When a sheet of Mo2Te3S (+2.4% biaxial strain in its plane) is calculated with r2SCAN+SOC (remark: doubtful), the valence band maximum below the vacuum level is 4.8 eV. When a two-dimensional crystal of PbBi₂Te₄ is calculated with HSE03, the valence band maximum below the vacuum level is 5.6 eV.